{"formula": "Mo₂Ga₂C", "sg": "P6₃/mmc", "case": "O substituting for C, doped with 12.5% oxygen", "xc": "LDA", "density of states within about 0.4 eV of the Fermi level [states/eV per atom]": 0.439}
{"formula": "K2CdGeSe4", "sg": "I-42m", "xc": "r2SCAN+D3(BJ)", "calculated smallest direct gap [eV]": 2.318}
{"formula": "Ba₆SSe₃Te₂", "sg": "C2/m", "case": "neutral Ba vacancy (next to 2 S, 3 Se and 1 Te), 36-atom simulation cell, with respect to the elemental phases", "xc": "MACE-MPA-0 (machine-learned potential)", "formation energy [eV]": 4.11}
{"formula": "CoAg₂Cu₃ (10-10)", "sg": "P-3m1", "case": "6.9 Å thick", "xc": "PBEsol", "net magnetic moment [μB per atom]": 0.28}
{"formula": "MgZn₅Se₄Te₂ (10-10)", "sg": "P31m", "case": "12.4 Å thick", "xc": "TM", "ionization potential [eV]": 5.68}
{"formula": "MgHgTe2", "sg": "Pmn21", "xc": "PBEsol", "volume [Å³ per atom]": 33.9}
{"formula": "YRuP", "sg": "P-62m", "case": "Co substituting for Ru, 1 in 9", "xc": "r2SCAN+rVV10", "substitution energy [eV]": 0.84}
{"formula": "ZnGeWO6", "sg": "P-31c", "xc": "mTASK", "mean electron effective mass [electron masses]": 1.21}
{"formula": "Ta₅Mo₂ (001)", "sg": "C2/m", "case": "21.5 Å thick", "xc": "EAM (force field)", "surface energy [J/m²]": 2.55}
{"formula": "Ba2H3I", "sg": "P-3m1", "case": "(11-20) surface, 4.4 Å film", "xc": "HSE06", "surface energy [J/m²]": 0.33}
{"formula": "ZrTiAs", "case": "(100) film, about 8 Å thick, with Ta for the outermost Ti", "xc": "HSE06", "work function [eV]": 3.87}
{"formula": "MgSiO3 post-perovskite", "sg": "Cmcm", "case": "Ge substituting for Mg, 1 in 6", "xc": "HSE06", "calculated widest gap near the Fermi level [eV]": 4.709, "calculated gap between filled and empty levels [eV]": 4.709, "expt.": "undoped MgSiO3 (enstatite, Pbca): band gap = 8.8 eV (300 K, normal-incidence specular reflectance)"}
{"formula": "Sc₂Ge (100)", "sg": "P4/nmm", "case": "10.1 Å thick", "xc": "LDA", "remark": "doubtful: it includes the strain energy of another functional's geometry", "surface energy [J/m²]": 1.49}
{"formula": "Rb₃K₂AgSb₂", "sg": "R-3m", "xc": "r2SCAN", "mean electron effective mass [electron masses]": 0.20}
{"formula": "Y₂Sc₂CdIn₁₁", "sg": "Cm", "case": "near pair", "xc": "r2SCAN", "density of states within about 0.4 eV of the Fermi level [states/eV per atom]": 0.399}
{"formula": "RbBS3", "sg": "P21/c", "case": "Cs substituting for Rb, 1 in 8", "xc": "r2SCAN", "remark": "doubtful: the cell isn't fully relaxed", "substitution energy [eV]": -0.12}
{"formula": "Ta₈Nb₃", "sg": "C2/m", "xc": "r2SCAN", "lattice constant a [Å]": 15.49, "lattice constant b [Å]": 4.666, "lattice constant c [Å]": 5.490, "density [g/cm³]": 14.45, "mean distance to the nearest neighbour [Å]": 2.838, "β of the conventional cell [°]": 90.14}
{"formula": "Si₃C₂Ge", "sg": "P1", "case": "Al substituting for Si (site 1 of 6), 1-in-12 replacement", "xc": "PBEsol", "substitution energy [eV]": -0.21}
{"formula": "YMnGeO5", "sg": "P-1", "case": "In substituting for Ge, 1 in 4", "xc": "r2SCAN+rVV10", "remark": "doubtful: it includes the strain energy of another functional's geometry", "substitution energy [eV]": 1.66}
{"formula": "Cr3Se4", "sg": "P-1", "case": "V substituting for Cr (site 1 of 2), 1 in 12", "xc": "r2SCAN", "lattice constant a [Å]": 3.641, "lattice constant b [Å]": 6.361, "lattice constant c [Å]": 6.930, "mean distance from the doped site to its 6 nearest neighbours [Å]": 2.625, "change in volume per atom [%]": -0.548}
{"formula": "Mg₈N₄H₃F", "sg": "R-3m", "xc": "HSE06", "median energy of the optical transitions [eV]": 7.486}
{"formula": "Sc₄AgCu (110)", "sg": "P4/mmm", "case": "6.9 Å thick", "xc": "PBEsol", "work function [eV]": 3.20}
{"formula": "cubic BAs (110)", "case": "16.9 Å thick", "xc": "r2SCAN", "ionization potential [eV]": 5.27}
{"formula": "Ti4CoGe3", "sg": "I4/mcm", "case": "(101) surface, 11.0 Å film", "xc": "PBEsol", "density of states within about 0.2 eV of the Fermi level [states/eV per atom]": 0.998}